Calculated properties

r²SCAN gives diffusion of the Si vacancy along the coincidence interface of B20 CoSi(001) with bcc Ta(110) (6:15 lattice match, 1° rotation, strains of 2.7% and -3.2% in Ta) (remark: this method missed its lab check; an idealized interface; the host has moments that may be an artifact; not relaxed in its magnetic state; r2SCAN probably overstates its magnetism; the interface was relaxed in a higher electronic state) a segregation energy relative to the same defect in bulk CoSi (negative = favourable) of -1.35 eV.